DFT results

harmonic transition-state theory on r²SCAN+rVV10//rev-vdW-DF2 predicts that the reaction MoO2Br2* → MoOBr2* + O* on Mo(321) precovered with 7.2 CH3 per nm² (1.11 nm² cell) (remark: the same calculation in rev-vdW-DF2 missed its lab check on clean surfaces' barriers; the layer rearranges into a higher form than its reference, and a lower one may exist; the barrier may be too high, as the path starts above the reactants' lowest state; the search may have missed a lower arrangement of the layer; may be too fast, as any rise to the separated fragments isn't counted) has a log10 kf(200 °C) in s⁻¹ of 2.7, a log10 kf(300 °C) in s⁻¹ of 4.5 and a log10 kf(400 °C) in s⁻¹ of 5.7.

r²SCAN+rVV10 predicts that the reaction GaCl3(NMe3)* + 3 H* (on O) → Ga vacancy holding 3 H + GaCl3(NMe3)(g) at a top Ga atom (originally bonded to 3 O) on clean β-Ga₂O₃(010) surface (1.37 nm² cell) (remark: not checked against measurements; a state may be metastable; the surface is metastable, as it has a lower form) has an E_des of the etch product of 2.93 eV.